Computed values

According to DFT (r2SCAN), monoclinic La₆NiAu₂ in #14 has a Fermi-level density of states g(E_F) in the presence of SOC of 1.07 per eV per atom.

According to DFT (r2SCAN), orthorhombic Ca₇Sn₆ in #62 has a Fermi-level density of states g(E_F) in the presence of SOC of 0.48 per eV per atom.

At the r²SCAN+rVV10 level, TaTe3 in P21/m shows a Fermi-level density of states g(E_F) in the presence of SOC of 0.18 per eV per atom.

At the DFT (r2SCAN) level, WCrB2 in I41md shows a Fermi-level density of states g(E_F) in the presence of SOC of 0.44 per eV per atom and a cohesive energy including spin-orbit coupling of 6.26 eV atom⁻¹.

At the DFT (r2SCAN) level, orthorhombic Pd₂IrO₆ in #58 shows a Fermi-level density of states g(E_F) in the presence of SOC of 0.21 per eV per atom.

According to DFT (r2SCAN), La3IrPt2Sn3 in P-62m has a Fermi-level density of states g(E_F) in the presence of SOC of 0.31 per eV per atom.

According to DFT (r2SCAN), orthorhombic NiSbS in #31 has a Fermi-level density of states g(E_F) in the presence of SOC of 0.46 per eV per atom.

At the DFT (r2SCAN) level, monoclinic Ca₈PdAu₂ in #8 shows a Fermi-level density of states g(E_F) in the presence of SOC of 0.67 per eV per atom.

At the DFT (r2SCAN) level, rhombohedral NiIrTe₆ in #148 shows a Fermi-level density of states g(E_F) in the presence of SOC of 0.56 per eV per atom.

According to DFT (r2SCAN), rhombohedral BaMgPtAl in #160 has a Fermi-level density of states g(E_F) in the presence of SOC of 0.49 per eV per atom.

According to DFT (r2SCAN), hexagonal Sc₃RuPt₂Ga₃ in #189 has a Fermi-level density of states g(E_F) in the presence of SOC of 0.50 per eV per atom.

At the DFT (r2SCAN) level, LaYIr2B2N2 in P4mm shows a Fermi-level density of states g(E_F) in the presence of SOC of 0.20 per eV per atom and a cohesive energy including spin-orbit coupling of 6.58 eV atom⁻¹.

At the DFT (r2SCAN) level, tetragonal Sr₃TiIrO₇ in #107 shows a Fermi-level density of states g(E_F) in the presence of SOC of 0.19 per eV per atom.

According to DFT (r2SCAN), cubic Pt₃Al₇ in #229 has a Fermi-level density of states g(E_F) in the presence of SOC of 0.27 per eV per atom and a cohesive energy including spin-orbit coupling of 4.86 eV atom⁻¹.

According to r²SCAN+rVV10, Sr2GaBi5 in I4mm has a Fermi-level density of states g(E_F) in the presence of SOC of 0.58 per eV per atom.

According to r²SCAN+rVV10, monoclinic HfTi₂Te₄ in #12 has a Fermi-level density of states g(E_F) in the presence of SOC of 0.41 per eV per atom.

According to r²SCAN+rVV10, monoclinic Na₃Mn₂ZrTe₆ in #12 has a Fermi-level density of states g(E_F) in the presence of SOC of 0.36 per eV per atom.

At the DFT (r2SCAN) level, tetragonal Pt₂PdSn in #119 shows a Fermi-level density of states g(E_F) in the presence of SOC of 0.40 per eV per atom.

At the DFT (r2SCAN) level, rhombohedral Mg₂Pd₃Sn₂ in #160 shows a Fermi-level density of states g(E_F) in the presence of SOC of 0.37 per eV per atom.

According to DFT (r2SCAN), monoclinic Ba₅Au₃ in #12 has a Fermi-level density of states g(E_F) in the presence of SOC of 0.87 per eV per atom.

At the DFT (r2SCAN) level, Pd3InSb2 in P21/m shows a Fermi-level density of states g(E_F) in the presence of SOC of 0.32 per eV per atom.

At the DFT (r2SCAN) level, hexagonal Hf₆In₂Al in #189 shows a Fermi-level density of states g(E_F) in the presence of SOC of 0.59 per eV per atom.

According to DFT (r2SCAN), tetragonal Pt₉Cu₂Zn in #123 has a Fermi-level density of states g(E_F) in the presence of SOC of 0.78 per eV per atom and a cohesive energy including spin-orbit coupling of 4.83 eV atom⁻¹.

At the DFT (r2SCAN) level, cubic MnIr₃ in #221 shows a Fermi-level density of states g(E_F) in the presence of SOC of 0.86 per eV per atom and a cohesive energy including spin-orbit coupling of 5.83 eV atom⁻¹.

At the DFT (r2SCAN) level, orthorhombic La₃Ir₂Ge₇ in #65 shows a Fermi-level density of states g(E_F) in the presence of SOC of 0.51 per eV per atom.

According to DFT (r2SCAN), rhombohedral BaAu₄In₂Al in #166 has a Fermi-level density of states g(E_F) in the presence of SOC of 0.32 per eV per atom.

According to r²SCAN+rVV10, monoclinic La₄BiSb₂N₂ in #12 has a Fermi-level density of states g(E_F) in the presence of SOC of 0.19 per eV per atom.

According to DFT (r2SCAN), tetragonal ordered Ta₀.₈Nb₀.₂Rh in #123 has a Fermi-level density of states g(E_F) in the presence of SOC of 0.72 per eV per atom and a cohesive energy including spin-orbit coupling of 6.76 eV atom⁻¹.

According to DFT (r2SCAN), monoclinic Sc₃IrSi₃ in #12 has a Fermi-level density of states g(E_F) in the presence of SOC of 0.45 per eV per atom and a cohesive energy including spin-orbit coupling of 5.62 eV atom⁻¹.

At the DFT (r2SCAN) level, hexagonal Zr₅Pb₃Sb in #193 shows a Fermi-level density of states g(E_F) in the presence of SOC of 0.42 per eV per atom.

At the DFT (r2SCAN) level, CaIn15Sn4 in P4/mmm shows a Fermi-level density of states g(E_F) in the presence of SOC of 0.44 per eV per atom.

According to DFT (r2SCAN), orthorhombic Nb₅Ru₆Au in #71 has a Fermi-level density of states g(E_F) in the presence of SOC of 0.84 per eV per atom.